Calculated properties

OFR2 predicts that MgCu2 [Fd-3m] has a c33 of 150 GPa, a c44 of 50.7 GPa and a c66 of 50.7 GPa. In experiments on it, the C44 is 42.3 GPa.
BEEF-vdW predicts that body-centered cubic Na has a c33 of 8.0 GPa.